Simulation summary

HSE06 run on alpha-quartz SiO2 (P3_221), S_O–Cu_i pair, charge 0, spin 1/2, about C1 symmetry, nucleus: Cu with 2 O at 2.15 to 2.22 Å, 1 S at 2.22 Å and 1 Si at 2.26 Å, part of the defect and with the most spin (remark: transition-metal guests' couplings missed their lab check; this charge is never the stable one; much of the isotropic part may be the PAW potential's error; the orbital term is left out, and may be large) finished: ⁶³Cu principal hyperfine coupling constant (smallest in magnitude) = 1176 MHz, intermediate-magnitude principal value of the ⁶³Cu hyperfine tensor = 1280 MHz, largest-magnitude principal ⁶³Cu HFCC = 1438 MHz, core-polarization contribution to the isotropic hyperfine coupling constant of ⁶³Cu = -9.96 MHz